DFT results

r2SCAN gives Ca2PdF6 [P4_2/mnm] a stiffness coefficient c11 of 79.5 GPa, a stiffness coefficient c12 of 70.3 GPa, a stiffness coefficient c13 of 64.7 GPa, a stiffness coefficient c33 of 147 GPa, a stiffness coefficient c44 of 21.1 GPa and a stiffness coefficient c66 of 69.4 GPa.
r2SCAN predicts that VPd5Cu2 [Pbam] has a nearest-neighbour V–Pd distance of 2.57 Å and a nearest-neighbour Pd–Cu distance of 2.64 Å.
r²SCAN+rVV10 gives Cs2SeBr6 (cesium hexabromoselenate) [Fm-3m] an energy separation between the two highest valence bands of 0.00 eV.
GW (G₀W₀@r²SCAN) predicts that CsTmZnSe3 [Cmcm] (remark: 4f levels left out) has a calculated E_g of 3.87 eV.
r2SCAN predicts that Ru4Al3P [Pmmm] has an atomic volume of 12.9 Å³/atom.
r2SCAN predicts that BaCa2 [Immm] has a stiffness coefficient c11 of 26.0 GPa, a stiffness coefficient c12 of 12.3 GPa, a stiffness coefficient c13 of 1.0 GPa, a stiffness coefficient c22 of 17.1 GPa, a stiffness coefficient c23 of 11.0 GPa and a stiffness coefficient c33 of 25.6 GPa.
r2SCAN predicts that SrMgRu2O8 [P-3m1] has an effective mass of electrons in the (001) plane of 4.2 m0 and an effective mass of electrons along the crystallographic c axis of 8.5 m0.
r2SCAN gives MgMnN2 [R-3m] a shear modulus G of 173 GPa, an E of 411 GPa, a Poisson's coefficient ν of 0.19, a density ρ of 4.92 g/cm³, a bulk modulus of 218 GPa and a universal anisotropy index A^U of 0.03.
r²SCAN+rVV10 predicts that Cs2PtPo2 [Immm] has a ⟨V_Bader⟩(Cs) of 39.8 Å3, a ⟨V_Bader⟩(Pt) of 30.2 Å3 and a ⟨V_Bader⟩(Po) of 44.8 Å3.
r2SCAN predicts that FeRuRhGe [F-43m] has a magnetization M of 1.16 Bohr magnetons per atom.
r²SCAN+rVV10 gives C12H14N2O6S [C2/c] an electric field gradient (EFG) V_zz at nitrogen nuclei of -10.4 ×10²¹ V/m², an EFG asymmetry (N) of 0.19, a N quadrupolar coupling constant C_Q (absolute value) of 5.13 MHz, a highest N NQR frequency of 4.10 MHz, an electric field gradient (EFG) V_zz at sulfur nuclei of -6.52 ×10²¹ V/m² and an EFG asymmetry (S) of 0.56.
r²SCAN+U predicts that RbMnPuCl6 [P-31c] has an atomic volume of 32.9 Å³/atom.